Calculated properties

amorphous SiO2 with 4.1 OH per nm², reaction [C2H3O2]* + Mo(C6H6)2 → [C2H3O2]Mo(C6H6)* + C6H6 at a full inhibitor layer of acetic acid (bound by AcOH + OH* → C2H3O2* + H2O; 3.4 per nm²), less one molecule per cell,, 1.45 nm² cell
functional: HSE06-D3(BJ)//r2SCAN+rVV10
remark: not checked against measurements; from a constrained structure, not a true saddle; one patch of a glass that a learned potential made; the slab has a lower form
energy barrier with respect to the adsorbed state: 1.97 eV

otherwise clean Si(001)-2×1, calculated in a cell of four dimers, reaction Cl* + H* → HCl(g) (recombinative desorption) at the two atoms of one dimer (Si-Cl and Si-H), 1.18 nm² cell
functional: RPBE//r2SCAN+rVV10
remark: r2SCAN+rVV10 missed its lab check on barriers; no saddle was found
activation energy E<sub>a</sub>: 2.32 eV

Cl-covered Si<sub>0.5</sub>Ge<sub>0.5</sub>(100) surface (2×1, 1 Cl on each dimer atom), etch step (*Ge)(*Si)(*SiCl)GeCl + Cl2(g) → (*Si)(*SiCl)GeCl2 + *GeCl (Cl2 breaking the Ge-Ge back bond), at the Ge that starts bonded to Cl at 2.16, Si at 2.40, Si at 2.47 and Ge at 2.44 Å, whose 2.44 Å bond breaks, 1.22 nm² cell
functional: rev-vdW-DF2//r2SCAN+rVV10
remark: r2SCAN+rVV10 missed its lab check on barriers; a lower path may exist; one random arrangement of the alloy
reaction barrier measured from the adsorbed initial state: 0.85 eV
transition-state energy relative to the separated reactants: 0.65 eV
reverse activation energy: 2.00 eV
largest energy rise from any state to a later one on the reaction profile (overall barrier): 0.85 eV